DFT results

Within GGA-PBEsol, In<sub>3</sub>Al<sub>2</sub>AsSb<sub>4</sub> (space group C2, #5) (remark: doubtful: the gap is so narrow that the bands may be inverted) is found to have a hole effective mass m<sub>h</sub>* harmonically averaged over directions of 0.056 mₑ.
Cs<sub>2</sub>UO<sub>2</sub>Cl<sub>4</sub> (space group C2/m, #12) was studied in r²SCAN+D4 (remark: doubtful), where its hole effective mass m<sub>h</sub>* harmonically averaged over directions equals 6.452 mₑ.
CI5NS2 (space group P-1) was studied in r²SCAN+D3(BJ) (remark: doubtful: two programs disagree under rev-vdW-DF2), where its hole effective mass m<sub>h</sub>* harmonically averaged over directions equals 3.806 mₑ.
HfSn<sub>2</sub>SSe<sub>5</sub> (space group P3m1, #156) (+1.5% [1-100] uniaxial strain, lateral dimensions fixed) was studied in r²SCAN+D3(BJ), where its hole effective mass m<sub>h</sub>* harmonically averaged over directions equals 0.663 mₑ, its strain energy E<sub>s</sub> equals 2.045 meV per atom and its uniaxial normal stress (compression negative) equals 1.766 GPa.
Within r²SCAN-L, SrIn<sub>2</sub>O<sub>4</sub> (space group Ama2, #40) (+0.75% (001) biaxial strain) is found to have a hole effective mass m<sub>h</sub>* harmonically averaged over directions of 1.288 mₑ.
Within rVV10, CBr<sub>3</sub>F (space group Pnma, #62) (remark: doubtful) is found to have a hole effective mass m<sub>h</sub>* harmonically averaged over directions of 2.868 mₑ.
MgCdC<sub>2</sub>N<sub>4</sub> (space group R-3m, #166) (using the MgZnC<sub>2</sub>N<sub>4</sub> cell parameters) was studied in r²SCAN, where its hole effective mass m<sub>h</sub>* harmonically averaged over directions equals 1.033 mₑ.
Within N12, In<sub>2</sub>MnZnF<sub>6</sub> (space group Fm-3m, #225) (remark: doubtful) is found to have a hole effective mass m<sub>h</sub>* harmonically averaged over directions of 2.564 mₑ.
Within GGA-PBEsol, PbTi<sub>2</sub>SnO<sub>6</sub> (space group Amm2, #38) (-0.5% uniaxial deformation along [100]) is found to have a hole effective mass m<sub>h</sub>* harmonically averaged over directions of 0.517 mₑ, a strain energy E<sub>s</sub> of 0.077 meV per atom and a uniaxial normal stress (compression negative) of -0.571 GPa.
SiC (space group P3m1, #156) (sheared by +2.25% between the [11-20] and [0001] axes) was studied in r²SCAN, where its hole effective mass m<sub>h</sub>* harmonically averaged over directions equals 0.585 mₑ, its 50th-percentile optical transition energy equals 7.995 eV, its strain energy E<sub>s</sub> equals 2.844 meV per atom and its shearing stress equals 3.921 GPa. In the lab, unstrained SiC (6H, P63mc) shows a hole mass of 1 m_e.
Mg3La2O6 (space group R3m) was studied in r²SCAN, where its hole effective mass m<sub>h</sub>* harmonically averaged over directions equals 2.700 mₑ.
CaS<sub>2</sub> (space group C2/c, #15) was studied in GGA-PBEsol, where its hole effective mass m<sub>h</sub>* harmonically averaged over directions equals 0.979 mₑ.